Calculated properties

Within PBEsol on HSE06 geometries, Ti$_\text{Hf}$-Zr$_\text{Hf}$ in polar orthorhombic HfO$_{2}$ in Pca2$_{1}$ (q = -2, S = 1, approximate C1 symmetry) (remark: the electron may be partly the host's own) is found to have a net spin magnetization summed over all Hf sites of 0.21 electrons, a net spin magnetization summed over all O sites of 0.31 electrons, a net spin magnetization summed over all Ti sites of 1.44 electrons and a net spin magnetization summed over all Zr sites of 0.03 electrons.
Ru solute at a symmetric Σ11 (332)/[1$\bar{1}$0] tilt boundary in BCC Mo (on Mo sites, solute coverage 1.07 atoms/nm²) was studied in LAK + Landauer transport (remark: the same calculation in r2SCAN missed its lab check on pure metals' clean boundaries; may not be converged), where its change in specific resistance relative to the clean grain boundary equals -0.038 fΩ m², its resistance-area product equals 0.919 fΩ m², its 1 − T̄ (T̄ = mean electron transmission probability) equals 51.5 % and its Landauer–Büttiker conductance per unit area equals 0.5607 ×10¹⁵ S/m².
the RhCp(cod)/NH$_{3}$ thermal ALD process for Rh on Rh(100) (doses: 10 Pa for 2 s then 100 Pa for 10 s, with 5 s purges, cod: 1,5-cyclooctadiene) was studied in a mean-field microkinetic model on rev-vdW-DF2 (worse than guessing on published processes) (remark: this model missed its lab check; the model has no sink for the precursor's carbon, so any that stays limits growth; saturation is unsure, as dense layers rebuild the surface; no growth of Rh, with solid C favoured; that may be false, as this functional puts deposition too far uphill), where its net areal density of Rh atoms added per cycle at 100 °C equals 0.00 atoms/nm², its net areal density of Rh atoms added per cycle at 200 °C equals 0.00 atoms/nm² and its net areal density of Rh atoms added per cycle at 300 °C equals 0.00 atoms/nm².
Within r²SCAN+rVV10, Zn,W-codoped polar orthorhombic Hf$_{0.5}$Zr$_{0.5}$O$_{2}$ (Pca2₁) with 3.12% Zn and 3.12% W on the cation sites (σ = 0, single SQS configuration, Hf$_{15}$Zr$_{15}$ZnWO$_{64}$) (remark: not checked against measurements) is found to have a bulk modulus K (VRH) of 206 GPa and a G$_{VRH}$ of 108 GPa.
An O atom (bonded to 3 In and 1 Ga; 2.79 Å from the defect) at an O vacancy (charge +2; the missing O was bonded to 4 In; nearest metals In at 2.0 Å, In at 2.2 Å, In at 2.3 Å, In at 2.3 Å and Ga at 3.4 Å) in amorphous oxide with a metal composition of In:Ga:Zn = 10:1:1 was studied in LAK on r²SCAN geometries (remark: such values missed their lab check; a learned potential made the glass), where its ¹⁷O quadrupolar coupling constant C_Q equals -0.82 MHz.
Within r²SCAN+rVV10, the band of the antisymmetric Ti-N stretch of N bonded to Mo and five Ti (the lower in wavenumber of 2 such; one mode per cell) at the reacting site after the step MoO2Cl2 → MoO2Cl* + Cl* on clean TiN(100) (cell area 1.2 nm²) (remark: such values missed their lab check in r2SCAN+rVV10; the product may have lower forms) is found to have a harmonic wavenumber of 526 cm-1.
The reaction SH* → S* + H* (decomposition of an adsorbed fragment; the group's H moves to a surface Ge atom that is two bonds from its site, and its S atom bonds to a surface Ge atom that is bonded to its site) at the two atoms of one dimer (Ge-SH and Ge-H) on Ge(001)-(2×1), bare except at the reaction site (2.56 nm² surface cell) was studied in rev-vdW-DF2//r²SCAN+rVV10 (remark: r2SCAN+rVV10 missed its lab check on barriers; may be too high, as neighbouring dimers tilt alike at a saddle), where its highest minimum-to-saddle barrier equals 1.15 eV and its activation energy of the reverse step, largest rise from a minimum to a saddle equals 1.16 eV.
Si on Sb's site next to a vacancy of Sb in zinc-blende GaSb in F-43m (in its lowest form at each charge) was studied in HSE06 (remark: not checked against measurements), where its minimum principal component of the elastic dipole tensor for q = 0 (positive = expansive) equals -17.2 eV, its intermediate principal elastic dipole component, charge 0 (sign convention: positive = expansive) equals -5.9 eV and its P$_{1}$ in the 0 charge state (elastic dipole principal values ordered P$_{1}$ ≥ P$_{2}$ ≥ P$_{3}$, positive for dilatation of the crystal) equals -4.6 eV.